Simulation summary

formula, space group, system, theory, remark, result
cubic scandium oxide, -, "diffusion of Sc-site Ca via Sc vacancies, path: the lowest for long-range travel, charge -4", HSE, the pair may not be bound; not checked against measurements, migration energy 2.53 eV
α-alumina, "R-3c, #167", "defect pair of La at the Al position and Y at the Al position, charge +2, spin 1, about C1 symmetry, nucleus: O with 3 Al at 1.87 to 2.01 Å and 1 O at 2.11 Å, with the most spin", HSE, -, site-projected net spin of p character (PAW sphere) 0.498 electrons
SiHI2 on Mo3Si(110) with Si termination and an N precoverage of 14.8 per nm², -, simulation cell of 1.35 nm² in the surface plane, rev-vdW-DF2, the surface itself rearranges; the layer rearranges into a lower form than its reference; the layer has a lower arrangement that the search missed; may include a further rebuilding of the surface, adsorbate net charge from Bader charge analysis -0.06 e; Δφ on adsorption -0.06 eV; highest unscaled harmonic adsorbate frequency ω_max 2116 cm⁻¹
"Ge(100)-(2×1), with one SH and one H on each dimer, and every SH on the same side of the row", -, "etch step (*Ge)2(*GeH)Ge(SH) + HBr(g) → (*Ge)2(*GeH)GeBr + H2S(g) (HBr replacing SH), at the Ge that starts bonded to S at 2.27, Ge at 2.45, Ge at 2.46 and Ge at 2.51 Å, whose 2.27 Å bond breaks, 1.28 nm² cell", HSE06-D3(BJ)//r2SCAN+rVV10, "its k-points omit Γ, so the gap may be too wide", "calculated pre-reaction bandgap of the thin slab with surface states 1.73 eV; position of the slab's highest filled level prior to reaction, with the vacuum level set to zero -5.61 eV; E_LUMO (slab, before reaction, vs. vacuum) -3.87 eV; calculated E_gap (thin slab, incl. surface states, TS) 1.50 eV; calculated band gap E_g of the thin slab after reaction (surface states included, any gas-phase product removed) 1.75 eV; highest occupied energy level of the slab relative to vacuum after the reaction step and removal of any gaseous product -5.69 eV"